First-principles data

When 2H-YCuO2 [P63/mmc] is calculated with r2SCAN meta-GGA, the highest longitudinal-optic (LO) polar mode frequency is 726 cm^-1.
We ran r²SCAN+U and HSE06 on CaWF6 [R-3] and found that its highest longitudinal-optic (LO) polar mode frequency is 632 cm^-1.
We ran r²SCAN+U and HSE06 on Sr2SnVO6 [P21/c] and found that its highest longitudinal-optic (LO) polar mode frequency is 782 cm^-1.
We ran r2SCAN meta-GGA on TiMnPtAl [F-43m] and found that its highest longitudinal-optic (LO) polar mode frequency is 360 cm^-1.